* delta-AuSn, +1.5% uniaxial strain parallel to [0001]: PBEsol+D3(BJ)+SOC density of electronic states g(E) within roughly 0.2 eV on either side of the Fermi level 0.354 states/eV per atom, mean magnitude of the group velocity on the Fermi surface 10.67 10⁵ m/s
* RbInBiH (P3m1), with the lattice vectors of RbGaBiH: DFT (PBEsol) CBM effective mass 0.04 m_e
* BaZrN2 (R-3m): DFT-LDA bulk modulus 159 GPa
* CuAgSbO3 (Pc): DFT (PBEsol) elastic Debye temperature θD 249.0 K
* Ir4AgCu (Amm2): hybrid DFT (HSE06) density of electronic states g(E) within roughly 0.2 eV on either side of the Fermi level 0.667 states/eV per atom
* Y8Te3 (R-3m), at 8 GPa: DFT (PBEsol) volume per atom 26.7 Å³ per atom
* Co4PtNi4 (I4/mmm): GAM density of electronic states g(E) within roughly 0.2 eV on either side of the Fermi level 1.002 states/eV per atom, degree of spin polarisation around EF -71.54 %, largest on-site spin moment 1.867 μ_B
* WRuCu (I4mm): SG4 formation energy from the elements 0.19 eV atom⁻¹